According to WC, IrPt2PdSi4 in Pm, no. 6 has a N(E) within ~0.2 eV of E_F of 0.237 states/eV per atom.

According to PET-OMAD-S (machine-learned potential), MgCd2Hg2Se5 in I-4m2 has a heat of formation of -0.55 eV atom⁻¹.

According to PET-MAD-S 1.6 (machine-learned potential), SnAu2SbBi2 in Cm, no. 8 (remark: doubtful: it relaxed to a cell whose proportions differ from the given one's by over 8%) has a heat of formation of 0.02 eV atom⁻¹.

According to rev-vdW-DF2, Ge4SeTe3 in Pm, no. 6 (-0.8% uniaxial strain along [100]) (remark: doubtful: the cells may differ in a second way, such as a distortion that only some of them made, so their differences needn't come from the stated change) has an electron band mass of 0.29 m_0.

At the optB88-vdW level, Hf2Pt3Ni3 in Pmmm, no. 47 shows a N(E) within ~0.2 eV of E_F of 0.255 states/eV per atom.

According to r²SCAN+D3(BJ), CSe2 in Pa-3, no. 205 (at 2 GPa) has a volume of 25.4 Å^3/atom.

According to r²SCAN+D3(BJ), C2H6N10S2 in P-1, no. 2 (+1% biaxial strain in the (001) plane) has a volume of 10.6 Å^3/atom.

According to r²SCAN+rVV10, C18H8B2N4O4 in P-1, no. 2 (remark: doubtful) has a harmonic average of the effective mass of holes over crystal directions of 1.086 m_0.

At the HSEsol level, BiAgSe2 in P-421m shows a calculated min. direct gap of 0.968 eV.

According to LDA, UCo2 in Fd-3m has a N(E) within ~0.2 eV of E_F of 1.707 states/eV per atom, a spin polarization around the Fermi energy of 18.93 % and a maximum local spin moment of 0.513 μ_B.

According to MACE-MPA-0 (machine-learned potential), Pb2TcO4 in I4/mmm, no. 139 has a lowest zone-center optical phonon frequency (negative if imaginary) of -83.38 cm^-1.

According to PBEsol+DMFT, MnAu2Ag6 in P-1, no. 2 has a long-time d-shell moment in the paramagnet (maximum over sites) of 3.833 μ_B and a largest unscreened (instantaneous) d-shell local moment of 3.908 μ_B.